{"formula": "ZnBe3Se4", "sg": "P-43m", "case": "(110) surface", "xc": "r²SCAN", "E_surf [J m⁻²]": 0.50}
{"formula": "Ca3PdN (calcium palladium nitride)", "sg": "Pnma", "case": "(010) face", "xc": "r²SCAN", "E_surf [J m⁻²]": 0.74}
{"formula": "Li2BaAs (lithium barium arsenide)", "sg": "P4/nmm", "case": "(001) face", "xc": "r2SCAN+rVV10", "E_surf [J m⁻²]": 0.43}
{"formula": "CaLaGa3OS6(021)", "sg": "P21", "xc": "r²SCAN", "E_surf [J m⁻²]": 0.73}
{"formula": "AgCd2InS4 (silver cadmium indium sulfide)", "sg": "Cm", "case": "(11-2) face", "xc": "r2SCAN+rVV10", "E_surf [J m⁻²]": 0.58}
{"formula": "Sc2AsS(20-21)", "sg": "P63/mmc", "xc": "r²SCAN", "E_surf [J m⁻²]": 1.01}
{"formula": "Cs3PdBr5 (cesium palladium bromide)", "sg": "P4/mbm", "case": "(111) face", "xc": "r2SCAN+rVV10", "E_surf [J m⁻²]": 0.25}
{"formula": "CuBe2GaSe4 (copper beryllium gallium selenide)", "sg": "I-42m", "case": "(102) face", "xc": "r2SCAN+rVV10", "E_surf [J m⁻²]": 0.63}
{"formula": "Zr2N (zirconium nitride)", "sg": "P42/mnm", "case": "(301) face", "xc": "GGA-PBEsol", "E_surf [J m⁻²]": 2.32}
{"formula": "ScGaN2", "sg": "Pna21", "case": "(010) surface", "xc": "r²SCAN", "E_surf [J m⁻²]": 1.63}
{"formula": "Ga2Al4O8(O2)", "sg": "Pnnm", "case": "(210) face", "xc": "r²SCAN", "remark": "perhaps lowered by a distortion", "E_surf [J m⁻²]": 1.33}
{"formula": "Gd4As3 (gadolinium arsenide)", "sg": "I-43d", "case": "(111) face", "xc": "r2SCAN+rVV10", "E_surf [J m⁻²]": 1.30}
{"formula": "intermetallic Ti7PtAl24(001)", "sg": "P4/mmm", "xc": "r²SCAN", "E_surf [J m⁻²]": 1.71}
{"formula": "monoclinic LiYO2(110)", "xc": "r²SCAN", "E_surf [J m⁻²]": 0.97}
{"formula": "KAgHfTe3", "sg": "P21/m", "case": "(001) surface", "xc": "r2SCAN+rVV10", "E_surf [J m⁻²]": 0.39}
{"formula": "AgCuZnSnTe4(114)", "sg": "I-4", "xc": "r2SCAN+rVV10", "remark": "may be polar", "E_surf [J m⁻²]": 0.52}
{"formula": "intermetallic Hf5MnRu4(111)", "sg": "P4/mmm", "xc": "r²SCAN", "E_surf [J m⁻²]": 2.49}
{"formula": "half-Heusler TaRhSn(211)", "xc": "r²SCAN", "remark": "may be polar", "E_surf [J m⁻²]": 2.22}
{"formula": "KLuGe2O6(100)", "sg": "C2/c", "xc": "r2SCAN+rVV10", "E_surf [J m⁻²]": 1.14}
{"formula": "ZnIn2GeO6(11-23)", "sg": "R3", "xc": "r²SCAN", "E_surf [J m⁻²]": 1.36}
{"formula": "Pd3S2 (palladium sulfide)", "sg": "R32", "case": "(11-23) face", "xc": "r²SCAN", "E_surf [J m⁻²]": 0.74}
{"formula": "Y2Se3 (yttrium selenide)", "sg": "Fddd", "case": "(103) face", "xc": "r²SCAN", "E_surf [J m⁻²]": 0.50}
{"formula": "4H-BaRuO3(11-22)", "xc": "r²SCAN", "E_surf [J m⁻²]": 1.09}
{"formula": "Ti5Rh6Ge (titanium rhodium germanide)", "sg": "P2/m", "case": "(121) face", "xc": "r²SCAN", "E_surf [J m⁻²]": 1.85}
{"formula": "Mg2Ge2As3P", "sg": "C2", "case": "(210) surface", "xc": "r2SCAN+rVV10", "E_surf [J m⁻²]": 0.85}
{"formula": "β-K2SO4-type Tl2SeO4(001)", "xc": "r2SCAN+rVV10", "E_surf [J m⁻²]": 0.25}
{"formula": "CuAu-ordered GaAlAs2", "sg": "P-4m2", "case": "(210) surface", "xc": "r²SCAN", "E_surf [J m⁻²]": 1.04}
{"formula": "CuAu31S16", "sg": "R-3m", "case": "(01-12) surface", "xc": "r²SCAN", "remark": "perhaps lowered by a distortion", "E_surf [J m⁻²]": 0.63}
{"formula": "SrCu3Si2 (strontium copper silicide)", "sg": "C2/m", "case": "(001) face", "xc": "r²SCAN", "E_surf [J m⁻²]": 0.90}
{"formula": "Ag(111)", "expt.": "Ag (Fm-3m): mean surface energy = 1.14 J/m²", "xc": "r2SCAN+rVV10", "E_surf [J m⁻²]": 1.19}
{"formula": "AuAlSe2 (gold aluminum selenide)", "sg": "P42/m", "case": "(201) face", "xc": "r2SCAN+rVV10", "E_surf [J m⁻²]": 0.39}
{"formula": "Ag2HgSnSe3S(101)", "sg": "P1", "xc": "r2SCAN+rVV10", "remark": "perhaps lowered by a distortion", "E_surf [J m⁻²]": 0.41}